Computed values

Compound; Case; Method; Remark; ⁹¹Zr quadrupole coupling constant CQ [MHz]
monoclinic zirconia; Hf-Ga pair (HfZr–GaZr), charge 0, spin 1/2, about C1 symmetry, nucleus: Zr with 7 O at 2.03 to 2.28 Å, 2.28 Å from the atom with the most spin; DD-PBE0 on HSE06 geometries; "a lower, rearranged state exists; the sign means little, as η is near 1"; -27.2